{"compound": "2D Ga₂Se₃ monolayer of the α-In₂Se₃ structure type", "system": "at +4% biaxial strain, uniform polarization reversal at fixed lattice, at the transition state", "method": "r2SCAN+rVV10", "remark": "not checked against measurements", "minimum Ga–Se distance for 4-fold coordinated Ga [Å]": 2.32, "distance from 4-coordinate Ga to its farthest Se neighbor [Å]": 2.51, "minimum Ga–Se distance for 6-fold coordinated Ga [Å]": 2.50, "distance from 6-coordinate Ga to its farthest Se neighbor [Å]": 3.01}